Computed values

Q: What does r²SCAN give for monoclinic Sc6Pt5Ga (P2/m, monoclinic)?
A: The R(450 nm) is 26 %, the R(550 nm) is 43 %, the R(633 nm) is 57 % and the R(650 nm) is 59 %.

Task: estimate the r²SCAN result for NbH (Cccm).
Answer: R(450 nm) 50 %, R(550 nm) 53 %, R(633 nm) 55 % and R(650 nm) 56 %